Calculated properties

HSE run on a Ge dangling bond (backed by two Si and one Ge) near the interface of SiO2 on relaxed Si0.5Ge0.5(001), 0.9 Å into the Si0.5Ge0.5 from interface 1 (remark: one site in one model; this method failed its lab check on Si and SiC) finished: vertical CTL from q = 0 to q = -1 with respect to the Si0.5Ge0.5 VBM = 0.84 eV, relaxation energy after the vertical transition from charge 0 to -1 = 0.53 eV, vertical CTL from q = -1 to q = 0 with respect to the Si0.5Ge0.5 VBM = -0.25 eV, relaxation energy after the vertical transition from charge -1 to 0 = 0.55 eV, mass-weighted atomic displacement on charge capture or emission, ΔQ (0/-1) = 4.9 amu^½ Å
HSE run on V_Ge near the fully strained Si0.5Ge0.5/Si(001) heterointerface, 2.1 Å deep in Si0.5Ge0.5 from interface 1, site coordinated by 2 Ge and 2 Si (remark: one site in one model; this method missed its lab check; includes rebonding) finished: vertical CTL from q = -1 to q = -2 with respect to the Si0.5Ge0.5 VBM = 0.72 eV, relaxation energy after the vertical transition from charge -1 to -2 = 0.27 eV, vertical CTL from q = -2 to q = -1 with respect to the Si0.5Ge0.5 VBM = 0.23 eV, relaxation energy after the vertical transition from charge -2 to -1 = 0.22 eV, mass-weighted atomic displacement on charge capture or emission, ΔQ (-1/-2) = 8.2 amu^½ Å